With PBEsol, we obtain for the Gd_{La} defect (16-fold site) in La6Al7 (R-3m, No. 166) (1 of 12 replaced) a unit-cell edge length a of 5.774 Å, a c lattice constant of 32.48 Å, a mean dopant–neighbour distance over the 16 closest atoms of 3.357 Å and a volume change per atom of -0.971 %.

With HSE06, we obtain for the P_{S} defect (site 3 of 3) in ordered CdS0.6Te0.4 (Cm, No. 8) (1 of 9 replaced) (remark: doubtful: it includes the strain energy of another functional's geometry) a ΔE_sub of 2.51 eV.

With PBEsol, we obtain for the (100) facet of Mg2Sn5 (P4/mbm, No. 127) (t_film = 15.6 Å) a mean NN distance of 3.058 Å, a slab thickness d between the centres of the outermost atoms of 14.25 Å and a shortest interatomic distance of 3.002 Å.

With LDA, we obtain for Pt7Cu (Fm-3m, No. 225) an electronic density of states near the Fermi level (within about 0.4 eV) of 1.182 states/eV per atom.

With PBEsol, we obtain for the (101) facet of Hf5Fe4Ga (P4/mmm, No. 123) (t_film = 9.2 Å) (remark: doubtful) an electronic density of states near the Fermi level (within about 0.2 eV) of 0.798 states/eV per atom, a spin polarisation of the electronic states near the Fermi level of -1.00 % and a maximum site-projected spin moment of 1.813 Bohr magnetons.

With r2SCAN, we obtain for the (110) facet of RuPt4Pd (P4/mmm, No. 123) (t_film = 7.7 Å) a workfunction of 5.46 eV.

Calculations on the (001) facet of LiCdBO3 (lithium cadmium borate) (P-1, No. 2) (t_film = 5.5 Å) with PBEsol yield an electron affinity of 3.12 eV.

With optB86b-vdW, we obtain for Ta4Ir (I4/m, No. 87) an electronic density of states near the Fermi level (within about 0.2 eV) of 0.602 states/eV per atom.

With r2SCAN, we obtain for the (110) surface of Cs2RbGaF6 (Fm-3m) (12.9 Å film) an electron affinity of 1.13 eV.

Calculations on a neutral Be-on-Zn antisite (site 3 of 6) in BePbZn6S8 (Cm) (32-atom cell, from the pure elements) with PET-MAD-S 1.6+D3(BJ) (machine-learned potential) yield an E_f of -0.31 eV.

With r2SCAN+D3(BJ)-ATM, we obtain for the Pd_{Ag} defect in AuAgF6 (P312, No. 149) (1 of 6 replaced) a ΔE_sub of 0.13 eV.

With PBEsol, we obtain for Ga6PAs3Sb2 (C222, No. 21) (remark: doubtful: it relaxed to a cell whose proportions differ from the given one's by over 8%) a calculated electronic gap between occupied and empty levels of 0.155 eV.

With HSE06, we obtain for the (100) facet of Rh2Si (Pnma, No. 62) (t_film = 5.4 Å) an electronic density of states near the Fermi level (within about 0.2 eV) of 0.335 states/eV per atom.

With HSE06, we obtain for the Li_{Si} defect in Co3Si (P6_3/mmc, No. 194) (25% Li substitution) (remark: doubtful: the cells may be in different spin or electronic states, so their differences needn't come from the stated change) an electronic density of states near the Fermi level (within about 0.4 eV) of 0.260 states/eV per atom and a M_tot per cell of 21.75 Bohr magnetons.

With r2SCAN, we obtain for the v_{V}^{×} defect (site 2 of 4) in CaV4O8 (P1, No. 1) (26-atom supercell) (remark: doubtful: the cells may differ in a second way, such as a distortion that only some of them made, so their differences needn't come from the stated change) a largest displacement of a host atom of 1.426 Å.

Calculations on Na substituting for Si in β-MoSi2 (P6222) (1 in 18) with r2SCAN+SOC (remark: doubtful: it includes the strain energy of another functional's geometry) yield a ΔE_sub of 2.77 eV.